(101) surface of α-cristobalite SiO₂ with 4.9 Q³ silanols per nm², reaction Sn-O-H* + GaMe3 → Sn-O-GaMe2* + CH4 (next cycle's ligand exchange; following O-H* + SnCl4 → O-SnCl3* + HCl and then O-SnCl3* + H2O → O-SnCl2(OH)* + HCl and then O-SnCl2(OH)* + H2O → O-SnCl(OH)2* + HCl and then O-SnCl(OH)2* + H2O → O-Sn(OH)3* + HCl; the grafted Sn is bonded to one O and one OH of the surface), lateral cell size 1.63 nm² by r2SCAN+rVV10 (remark: this method missed its lab check on barriers; the starting surface has a lower form) => E(TS) − E(adsorbed reactants) 0.76 eV, TS energy relative to isolated reactants -0.24 eV, activation barrier for the reverse reaction, starting from the adsorbed products 1.67 eV, overall barrier for reaction and desorption, taken as the largest uphill energy difference from any earlier to any later state 0.76 eV
silicon (100)-(2×1) surface whose dimers each carry one NH₂ and one H, with NH₂ always on the same side of the row, etch step (*Si)2(*SiH)Si(NH2) + HF(g) + HF(g) → (*Si)(*SiH)SiF(NH2) + *SiH + HF(g) (HF breaking the Si-Si back bond, with a second HF as the proton's relay), 1.18 nm² slab model by HSE06-D3(BJ)//r2SCAN+rVV10 with a ωB97M-V cluster correction (remark: r2SCAN+rVV10 missed its lab check on barriers; a higher saddle may lie on the way; a lower path may exist; the relay never takes the proton) => E(TS) − E(adsorbed reactants) 2.26 eV, TS energy relative to isolated reactants 0.74 eV, reverse barrier from an intermediate 1.92 eV
amorphous Al2O3 with 7.2 OH per nm², reaction O-H* + Si2Cl6 → O-Si(SiCl3)Cl2* + HCl (first ligand exchange; SiCl3 = trichlorosilyl), 1.11 nm² cell by RPBE//r2SCAN+rVV10 (remark: r2SCAN+rVV10 missed its lab check on barriers; a higher saddle may lie on the way; one patch of a glass that a learned potential made; other bonds change too) => surface reaction barrier from the adsorbed reactant, E_act 0.14 eV, E_TS relative to separated reactants 0.68 eV, E_a,rev (from adsorbed products) 0.65 eV, energetic span of the reaction path, desorption included (largest rise from any state to a later one) 0.68 eV
β-Si₃N₄(0001) (NH₂: 6.0/nm², NH: 6.0/nm²), reaction N-Ti(NMe2)3* + N2H4 → N-Ti(NMe2)2(NHNH2)* + HNMe2 (co-reactant's ligand exchange; following N-H* + Ti(NMe2)4 → N-Ti(NMe2)3* + HNMe2; the grafted Ti is bonded to one NH of the surface), lateral cell size 1.50 nm² by HSE06-D3(BJ)//r2SCAN+rVV10 with a ωB97M-V cluster correction (remark: r2SCAN+rVV10 missed its lab check on barriers) => E(TS) − E(adsorbed reactants) 1.10 eV, TS energy relative to isolated reactants 0.49 eV, activation barrier for the reverse reaction, starting from the adsorbed products 0.41 eV, overall barrier for reaction and desorption, taken as the largest uphill energy difference from any earlier to any later state 1.10 eV
clean m-HfO₂(-111), reaction SiH3* → SiH2* + H* (further dissociation; following SiH3(NiPr2) → SiH3* + NiPr2*; the grafted Si is bonded to one O of the surface), lateral cell size 1.31 nm² by RPBE//r2SCAN+rVV10 (remark: not checked against measurements) => activation energy E_a 1.04 eV, activation barrier for the reverse reaction 0.08 eV
otherwise clean silicon (001) surface with (2×1) terraces separated by rebonded SB steps, reaction Br* + H* → HBr(g) (recombinative desorption) at the two atoms of the upper terrace's last dimer (Ge-Br and Ge-H), lateral cell area of 4.73 nm² by HSE06-D3(BJ)//r2SCAN+rVV10 (remark: r2SCAN+rVV10 missed its lab check on barriers; a structure isn't fully relaxed; no saddle was found; the steps were kept buckled, though a level form with spins is lower in some methods) => forward activation energy 2.10 eV
Ge(100)-(2×1), with one H on each dimer atom, reaction Ge-H* + MgCp2 → Ge-C5H5* + MgH(C5H5) (ligand's swap with surface hydrogen), 1.28 nm² cell by rev-vdW-DF2//r2SCAN+rVV10 (remark: not checked against measurements; no saddle was found) => surface reaction barrier from the adsorbed reactant, E_act 1.54 eV, energetic span of the reaction path, desorption included (largest rise from any state to a later one) 1.54 eV
NH₂/H-terminated AlN(10-10) (one NH₂ per surface Al, one H per surface N), reaction N-AlEt2* + NH2 → N-AlEt(CH2CH2)* + NH3 (hydrogen abstraction by a radical; following N-H* + AlEt3 → N-AlEt2* + C2H6; the grafted Al is bonded to one N and one NH2 of the surface), lateral cell size 0.93 nm² by RPBE//r2SCAN+rVV10 (remark: not checked against measurements) => E(TS) − E(adsorbed reactants) 0.02 eV, TS energy relative to isolated reactants 0.05 eV, activation barrier for the reverse reaction, starting from the adsorbed products 0.75 eV, overall barrier for reaction and desorption, taken as the largest uphill energy difference from any earlier to any later state 0.05 eV